## hydroxylated m-HfO2(-111) with terminal and bridging OH coverages of 2.3 and 2.3 nm⁻², surface Hf atom (bonded to 5 O, and to O of the adsorbate; 1.5 Å below the adsorbate-free surface's top heavy atom) beside intact adsorbed butanal, at a coverage of 0.76/nm²
r2SCAN ΔSCF on r2SCAN+rVV10 geometries results
remark: its lab check passed, but had no case like this; its calibration, in a metal, may not carry over; a bond of the surface opens; less sure for a transition metal in a compound
Hf 4f7/2 core ionization energy (relative to the vacuum level of the surface with no adsorbate, calibrated using one experimental peak): 21.19 eV